First-principles data

compound & system & functional & integrated spin magnetization in the atom's Voronoi volume [electrons] \\
\hline
baddeleyite-type hafnium oxide & substitutional C impurity at the O site paired with a substitutional Sc impurity at the Hf site, charge +2, spin 1/2, on the O site with 3 Hf at a mean 2.08 Å, about C1 symmetry, nucleus: C with 2 O at 1.37 to 1.42 Å, 2 Hf at 2.29 to 2.44 Å and 1 Sc at 2.65 Å, part of the defect and with the most spin & r2SCAN on HSE06 geometries & 0.532 \\